DFT results

Q: What does rev-vdW-DF2 give for a stack of two oppositely oriented PtSe2 monolayers halfway between the AbC AcB and AbC BaC arrangements (sites lettered from the bottom, anions in capitals) (remark: not checked against measurements; sensitive to the choice of valence shells)?
A: The relative energy ΔE (reference: AbC AcB stacking) is 30.43 meV per unit cell and the van der Waals gap (distance between facing atomic planes) is 2.961 angstrom.

Task: estimate the r²SCAN+rVV10 result for an antiparallel bilayer of SnSe2 on HfSe2 with its upper layer shifted 5/6 of the cell's long diagonal from AbC CbA stacking (sites lettered from the bottom, anions in capitals, strained to a common lattice, AbC AcB is at 1/3) (remark: not checked against measurements).
Answer: relative energy ΔE (reference: AbC AcB stacking) 48.62 meV per unit cell, van der Waals gap (distance between facing atomic planes) 3.525 angstrom and electrostatic potential difference (vacuum above minus vacuum below) 19.1 mV

Q: What does r²SCAN+rVV10 give for an antiparallel bilayer of PtSe2 on HfS2 with its upper layer shifted 5/6 of the cell's long diagonal from AbC CbA stacking (sites lettered from the bottom, anions in capitals, strained to a common lattice, AbC AcB is at 1/3) (remark: not checked against measurements)?
A: The relative energy ΔE (reference: AbC AcB stacking) is 50.41 meV per unit cell, the van der Waals gap (distance between facing atomic planes) is 3.464 angstrom and the electrostatic potential difference (vacuum above minus vacuum below) is 47.3 mV.

Task: estimate the optB86b-vdW result for a stack of two oppositely oriented PtS2 monolayers halfway between the AbC AcB and AbC BaC arrangements (at -2% biaxial strain, sites lettered from the bottom, anions in capitals) (remark: not checked against measurements; sensitive to the choice of valence shells).
Answer: relative energy ΔE (reference: AbC AcB stacking) 21.73 meV per unit cell and van der Waals gap (distance between facing atomic planes) 3.017 angstrom

Q: What does DFT (LDA) give for a stack of two oppositely oriented ZrSe2 monolayers in the AbC CbA arrangement (at +4% biaxial strain, sites lettered from the bottom, anions in capitals) (remark: not checked against measurements)?
A: The relative energy ΔE (reference: AbC AcB stacking) is 54.90 meV per unit cell and the van der Waals gap (distance between facing atomic planes) is 3.446 angstrom.

Task: estimate the DFT (LDA) result for a stack of two oppositely oriented HfSe2 monolayers halfway between the AbC AcB and AbC BaC arrangements (at -2% biaxial strain, sites lettered from the bottom, anions in capitals) (remark: not checked against measurements; rough, as the gap is nearly or fully closed).
Answer: relative energy ΔE (reference: AbC AcB stacking) 11.70 meV per unit cell and van der Waals gap (distance between facing atomic planes) 3.043 angstrom

Q: What does r²SCAN+rVV10 give for an antiparallel bilayer of PtSe2 on HfSe2 in AbC CbA stacking (sites lettered from the bottom, anions in capitals, strained to a common lattice) (remark: not checked against measurements)?
A: The relative energy ΔE (reference: AbC AcB stacking) is 85.50 meV per unit cell, the van der Waals gap (distance between facing atomic planes) is 3.753 angstrom and the electrostatic potential difference (vacuum above minus vacuum below) is 100.0 mV.

Q: What does r²SCAN+rVV10 give for a stack of two oppositely oriented SnSe2 monolayers in the AbC CbA arrangement (at -4% biaxial strain, sites lettered from the bottom, anions in capitals) (remark: not checked against measurements)?
A: The relative energy ΔE (reference: AbC AcB stacking) is 72.17 meV per unit cell and the van der Waals gap (distance between facing atomic planes) is 3.864 angstrom.

Task: estimate the r²SCAN+rVV10 result for an antiparallel bilayer of SnS2 with its upper layer shifted 5/12 of the cell's long diagonal from AbC CbA stacking (at -4% biaxial strain, sites lettered from the bottom, anions in capitals, AbC AcB is at 1/3) (remark: not checked against measurements).
Answer: relative energy ΔE (reference: AbC AcB stacking) 7.31 meV per unit cell, van der Waals gap (distance between facing atomic planes) 3.192 angstrom and electrostatic potential difference (vacuum above minus vacuum below) -1.3 mV

Task: estimate the HSE06-D3(BJ) on r²SCAN+rVV10 geometries result for an antiparallel bilayer of SnS2 on HfS2 midway between AbC AcB and AbC BaC stacking (sites lettered from the bottom, anions in capitals, strained to a common lattice) (remark: not checked against measurements; sensitive to the layer spacing, which this method didn't relax).
Answer: relative energy ΔE (reference: AbC AcB stacking) 26.99 meV per unit cell

Task: estimate the optB86b-vdW result for a stack of two oppositely oriented HfS2 monolayers in the AbC CbA arrangement (sites lettered from the bottom, anions in capitals) (remark: not checked against measurements; sensitive to the choice of valence shells).
Answer: relative energy ΔE (reference: AbC AcB stacking) 60.09 meV per unit cell and van der Waals gap (distance between facing atomic planes) 3.490 angstrom

Task: estimate the HSE06-D3(BJ) on r²SCAN+rVV10 geometries result for an antiparallel bilayer of PtSe2 on ZrS2 midway between AbC AcB and AbC BaC stacking (sites lettered from the bottom, anions in capitals, strained to a common lattice) (remark: not checked against measurements; sensitive to the layer spacing, which this method didn't relax).
Answer: relative energy ΔE (reference: AbC AcB stacking) 32.42 meV per unit cell

Q: What does optB86b-vdW give for an antiparallel bilayer of PtS2 on HfS2 midway between AbC AcB and AbC BaC stacking (sites lettered from the bottom, anions in capitals, strained to a common lattice) (remark: not checked against measurements; sensitive to the choice of valence shells)?
A: The relative energy ΔE (reference: AbC AcB stacking) is 19.58 meV per unit cell and the van der Waals gap (distance between facing atomic planes) is 3.068 angstrom.

Task: estimate the rev-vdW-DF2 result for an antiparallel bilayer of HfSe2 on ZrSe2 midway between AbC AcB and AbC BaC stacking (sites lettered from the bottom, anions in capitals, strained to a common lattice) (remark: not checked against measurements; sensitive to the choice of valence shells).
Answer: relative energy ΔE (reference: AbC AcB stacking) 14.52 meV per unit cell and van der Waals gap (distance between facing atomic planes) 3.175 angstrom

Task: estimate the DFT (LDA) result for an antiparallel bilayer of PtSe2 on SnS2 midway between AbC AcB and AbC BaC stacking (sites lettered from the bottom, anions in capitals, strained to a common lattice) (remark: not checked against measurements; rough, as the gap is nearly or fully closed).
Answer: relative energy ΔE (reference: AbC AcB stacking) 28.40 meV per unit cell, van der Waals gap (distance between facing atomic planes) 2.917 angstrom and electrostatic potential difference (vacuum above minus vacuum below) 2.9 mV

Q: What does r²SCAN+rVV10 give for the HfS2 (top)/ZrS2 (bottom) bilayer with antiparallel alignment and AbC BaC stacking (sites lettered from the bottom, anions in capitals, strained to a common lattice) (remark: not checked against measurements)?
A: The relative energy ΔE (reference: AbC AcB stacking) is 1.91 meV per unit cell, the van der Waals gap (distance between facing atomic planes) is 3.086 angstrom, the electrostatic potential difference (vacuum above minus vacuum below) is -16.0 mV, the interlayer shear mode (SM) frequency for rigid layers is 14.8 cm-1, the layer-breathing phonon frequency with the layers treated as rigid is 34.6 cm-1 and the net electron gain of the top layer from the bottom layer is 0.33 ×10¹² cm⁻².

Task: estimate the rev-vdW-DF2 result for an antiparallel bilayer of SnSe2 on ZrSe2 in AbC CbA stacking (sites lettered from the bottom, anions in capitals, strained to a common lattice) (remark: not checked against measurements; sensitive to the choice of valence shells).
Answer: relative energy ΔE (reference: AbC AcB stacking) 82.03 meV per unit cell and van der Waals gap (distance between facing atomic planes) 3.617 angstrom

Q: What does r²SCAN+rVV10 give for an antiparallel bilayer of SnS2 on ZrS2 with its upper layer shifted 1/6 of the cell's long diagonal from AbC CbA stacking (sites lettered from the bottom, anions in capitals, strained to a common lattice, AbC AcB is at 1/3) (remark: not checked against measurements)?
A: The relative energy ΔE (reference: AbC AcB stacking) is 46.92 meV per unit cell, the van der Waals gap (distance between facing atomic planes) is 3.389 angstrom and the electrostatic potential difference (vacuum above minus vacuum below) is 71.7 mV.